Computed values

With HSE06 on r2SCAN geometries, we obtain for an In atom (bonded to 6 O; 3.27 Å from the defect) at an O vacancy (charge 0; the missing O was bonded to 4 Zn; nearest metals Zn at 1.5 Å, Zn at 1.6 Å, Zn at 1.7 Å, Zn at 2.9 Å and Zn at 3.2 Å) in a-In–Ga–Zn–O with cation ratio In:Ga:Zn = 5:1:6 (remark: such values missed their lab check, which had only other elements; a learned potential made the glass) a C_Q (e²qQ/h) of ¹¹⁵In of 331 MHz. Calculations on an In atom (bonded to 6 O; 3.71 Å from the defect) at an O vacancy (charge +2; the missing O was bonded to 2 Ga and 2 Zn; nearest metals Ga at 1.9 Å, Zn at 2.4 Å, Ga at 2.4 Å, Zn at 2.5 Å and Zn at 3.6 Å) in amorphous In-Ga-Zn oxide (In:Ga:Zn = 2:1:3) with LAK on r2SCAN geometries (remark: such values missed their lab check, which had only other elements; a learned potential made the glass; includes a lasting rearrangement of the glass) yield a C_Q (e²qQ/h) of ¹¹⁵In of -184 MHz. Calculations on an In atom (bonded to 5 O; to 6 O without the defect; 2.55 Å from the defect) at an O vacancy with one H 3.9 Å away (charge -1; as H on metal; the missing O was bonded to 1 In and 3 Zn; the metals nearest to the vacant site are In at 1.7 Å, Zn at 1.8 Å, In at 2.4 Å, In at 2.5 Å and Zn at 3.2 Å) in amorphous InZnO_x (In/Zn = 1/2) with r2SCAN (remark: such values missed their lab check, which had only other elements; a learned potential made the glass; it may ionize in a larger cell; metals trap two of the electrons, and in HSE06 such forms are almost never as stable as charge +1; includes a lasting rearrangement of the glass) yield a C_Q (e²qQ/h) of ¹¹⁵In of 254 MHz and a quadrupole asymmetry parameter η of 0.86. Calculations on an In atom (bonded to 6 O; to 5 O without the defect; 3.30 Å from the defect) at an O vacancy holding one H (charge +1; as H on metal; the missing O was bonded to 4 In; nearest metals In at 2.0 Å, In at 2.3 Å, In at 2.4 Å, In at 2.5 Å and In at 3.3 Å) in amorphous InGaO_x (In/Ga = 2/1) with r2SCAN (remark: such values missed their lab check, which had only other elements; a learned potential made the glass; includes a lasting rearrangement of the glass) yield a C_Q (e²qQ/h) of ¹¹⁵In of -222 MHz and a quadrupole asymmetry parameter η of 0.59. With LAK on r2SCAN geometries, we obtain for an In atom (neighbours O at 2.08, 2.08, 2.12, 2.16 and 2.23 Å; nearest metal Ga at 3.08 Å; 2.07 Å from the defect) at an O vacancy (charge +2; the missing O was bonded to 2 In and 1 Ga; nearest metals In at 2.1 Å, In at 2.4 Å, Ga at 2.8 Å, Ga at 3.1 Å and Zn at 3.3 Å) in a-In–Ga–Zn–O with cation ratio In:Ga:Zn = 2:3:1 (remark: such values missed their lab check, which had only other elements; a learned potential made the glass; includes a lasting rearrangement of the glass; the sign means little, as η is near 1) a C_Q (e²qQ/h) of ¹¹⁵In of 197 MHz and a quadrupole asymmetry parameter η of 0.94. Calculations on an In atom (bonded to 5 O; 3.75 Å from the defect) at an O vacancy holding one H (charge +1; as H on metal; the missing O was bonded to 3 In and 1 Zn; nearest metals In at 1.9 Å, In at 2.3 Å, In at 2.3 Å, Zn at 2.7 Å and In at 3.3 Å) in amorphous InZnO_x (In/Zn = 2/1) with r2SCAN (remark: such values missed their lab check, which had only other elements; a learned potential made the glass) yield a C_Q (e²qQ/h) of ¹¹⁵In of 172 MHz and a quadrupole asymmetry parameter η of 0.37. Calculations on an In atom (bonded to 6 O at 2.13 to 2.33 Å) in amorphous In-Zn oxide (In:Zn = 5:1) (defect-free, quenched sample 4) with r2SCAN (remark: such values missed their lab check, which had only other elements; a learned potential made the glass) yield a C_Q (e²qQ/h) of ¹¹⁵In of 136 MHz and a quadrupole asymmetry parameter η of 0.72. With LAK on r2SCAN geometries, we obtain for an In atom (bonded to 4 O; to 5 O without the defect; 2.42 Å from the defect) at an O vacancy (charge 0; the missing O was bonded to 3 In and 1 Ga; nearest metals Ga at 1.7 Å, In at 1.9 Å, In at 2.4 Å, In at 2.9 Å and In at 3.5 Å) in a-In–Ga–Zn–O with cation ratio In:Ga:Zn = 10:1:1 (remark: such values missed their lab check, which had only other elements; a learned potential made the glass) a C_Q (e²qQ/h) of ¹¹⁵In of 221 MHz. Calculations on an In atom (bonded to 4 O; 3.83 Å from the defect) at interstitial H (charge -1; as a hydroxyl; nearest metals Ga at 2.3 Å, Ga at 2.6 Å, Zn at 2.6 Å, Ga at 2.7 Å and In at 2.9 Å) in a-In–Ga–Zn–O with cation ratio In:Ga:Zn = 3:2:1 with r2SCAN (remark: such values missed their lab check, which had only other elements; a learned potential made the glass; it may ionize in a larger cell; metals trap two of the electrons, and in HSE06 such forms are almost never as stable as charge +1) yield a C_Q (e²qQ/h) of ¹¹⁵In of -180 MHz and a quadrupole asymmetry parameter η of 0.09. With HSE06 on r2SCAN geometries, we obtain for an In atom (bonded to 6 O; 2.90 Å from the defect) at two interstitial H from a split H2 (charge 0; as one H on metal and a hydroxyl; the metals nearest to either H are In at 1.7 Å, In at 2.7 Å, In at 2.8 Å, In at 2.9 Å and In at 3.2 Å) in a-In2O3 (remark: such values missed their lab check, which had only other elements; a learned potential made the glass; includes a lasting rearrangement of the glass) a C_Q (e²qQ/h) of ¹¹⁵In of 166 MHz. Calculations on an In atom (bonded to 6 O; to 7 O without the defect; 2.56 Å from the defect) at an O vacancy (charge +2; the missing O was bonded to 3 In and 1 Ga; nearest metals In at 2.1 Å, In at 2.2 Å, In at 2.6 Å, Ga at 2.6 Å and In at 3.6 Å) in amorphous InGaO_x (In/Ga = 3/1) with HSE06 on r2SCAN geometries (remark: such values missed their lab check, which had only other elements; a learned potential made the glass; the sign means little, as η is near 1) yield a C_Q (e²qQ/h) of ¹¹⁵In of 187 MHz. Calculations on an In atom (bonded to 5 O; 3.93 Å from the defect) at interstitial H (charge -1; as H on metal; nearest metals In at 1.8 Å, Zn at 2.6 Å, In at 3.1 Å, Zn at 3.1 Å and Zn at 3.1 Å) in amorphous InZnO_x (In/Zn = 1/1) with r2SCAN (remark: such values missed their lab check, which had only other elements; a learned potential made the glass; usually not the lowest form at this charge) yield a C_Q (e²qQ/h) of ¹¹⁵In of -161 MHz and a quadrupole asymmetry parameter η of 0.85. With HSE06 on r2SCAN geometries, we obtain for an In atom (bonded to 5 O at 2.09 to 2.18 Å) in amorphous In-Ga-Zn oxide (In:Ga:Zn = 4:1:1) (defect-free, quenched sample 5) (remark: such values missed their lab check, which had only other elements; a learned potential made the glass) a C_Q (e²qQ/h) of ¹¹⁵In of 272 MHz. Calculations on an In atom (bonded to 5 O; 3.84 Å from the defect) at an O vacancy holding one H (charge -1; as H on metal; the missing O was bonded to 3 In and 1 Ga; nearest metals Ga at 1.8 Å, In at 2.2 Å, In at 2.4 Å, In at 2.7 Å and Ga at 2.8 Å) in amorphous In-Ga oxide (In:Ga = 1:2) with HSE06 on r2SCAN geometries (remark: such values missed their lab check, which had only other elements; a learned potential made the glass; metals trap two of the electrons, and in HSE06 such forms are almost never as stable as charge +1; includes a lasting rearrangement of the glass; the sign means little, as η is near 1) yield a C_Q (e²qQ/h) of ¹¹⁵In of 152 MHz. Calculations on an In atom (bonded to 5 O; 2.79 Å from the defect) at two interstitial H from a split H2 (charge 0; as one H on metal and a hydroxyl; the metals nearest to either H are In at 1.7 Å, Zn at 2.4 Å, Zn at 2.4 Å, In at 2.8 Å and Zn at 3.4 Å) in low-density non-crystalline InGaZnO4 (mass density 4.75 g/cm³) with LAK on r2SCAN geometries (remark: such values missed their lab check, which had only other elements; a learned potential made the glass; the structure isn't a minimum in HSE06) yield a C_Q (e²qQ/h) of ¹¹⁵In of -237 MHz. With HSE06 on r2SCAN geometries, we obtain for an In atom (bonded to 5 O at 2.02 to 2.25 Å) in a-In–Ga–Zn–O with cation ratio In:Ga:Zn = 1:2:1 (quenched, defect-free, sample ID 6) (remark: such values missed their lab check, which had only other elements; a learned potential made the glass) a C_Q (e²qQ/h) of ¹¹⁵In of -248 MHz. Calculations on an In atom (bonded to 5 O; 3.12 Å from the defect) at interstitial H (charge -1; as a hydroxyl; nearest metals Ga at 2.6 Å, Ga at 2.7 Å, Ga at 2.8 Å, Ga at 2.9 Å and Ga at 3.0 Å) in amorphous InGaO_x (In/Ga = 1/5) with r2SCAN (remark: such values missed their lab check, which had only other elements; a learned potential made the glass; metals trap two of the electrons, and in HSE06 such forms are almost never as stable as charge +1; includes a lasting rearrangement of the glass) yield a C_Q (e²qQ/h) of ¹¹⁵In of -151 MHz and a quadrupole asymmetry parameter η of 0.41. Calculations on an In atom (bonded to 6 O; 3.72 Å from the defect) at an O vacancy holding one H (charge -1; as H on metal; the missing O was bonded to 2 In and 1 Ga; nearest metals Ga at 1.6 Å, In at 1.6 Å, In at 2.8 Å, Ga at 3.2 Å and Zn at 3.5 Å) in amorphous In-Ga-Zn oxide (In:Ga:Zn = 2:1:2) with r2SCAN (remark: such values missed their lab check, which had only other elements; a learned potential made the glass; it may ionize in a larger cell; metals trap two of the electrons, and in HSE06 such forms are almost never as stable as charge +1) yield a C_Q (e²qQ/h) of ¹¹⁵In of 176 MHz and a quadrupole asymmetry parameter η of 0.72. With HSE06 on r2SCAN geometries, we obtain for an In atom (bonded to 5 O; 3.83 Å from the defect) at an O vacancy (charge +2; the missing O was bonded to 4 Zn; nearest metals Zn at 1.9 Å, Zn at 2.2 Å, Zn at 2.5 Å, Zn at 2.5 Å and Zn at 3.3 Å) in amorphous InZnO_x (In/Zn = 1/5) (remark: such values missed their lab check, which had only other elements; a learned potential made the glass) a C_Q (e²qQ/h) of ¹¹⁵In of 378 MHz. With r2SCAN, we obtain for an In atom (bonded to 5 O and 1 H; to 6 O without the defect; 1.97 Å from the defect) at an O vacancy holding one H (charge -1; as H on metal; the missing O was bonded to 4 In; nearest metals In at 2.0 Å, In at 2.1 Å, In at 2.3 Å, In at 2.4 Å and In at 3.8 Å) in amorphous InGaO_x (In/Ga = 1/1) (remark: such values missed their lab check, which had only other elements; a learned potential made the glass; it may ionize in a larger cell; metals trap two of the electrons, and in HSE06 such forms are almost never as stable as charge +1) a C_Q (e²qQ/h) of ¹¹⁵In of -251 MHz and a quadrupole asymmetry parameter η of 0.61. Calculations on an In atom (bonded to 6 O at 2.09 to 2.27 Å) in a-In–Ga–Zn–O with cation ratio In:Ga:Zn = 3:1:1 (quenched, defect-free, sample ID 5) with r2SCAN (remark: such values missed their lab check, which had only other elements; a learned potential made the glass) yield a C_Q (e²qQ/h) of ¹¹⁵In of -213 MHz and a quadrupole asymmetry parameter η of 0.35.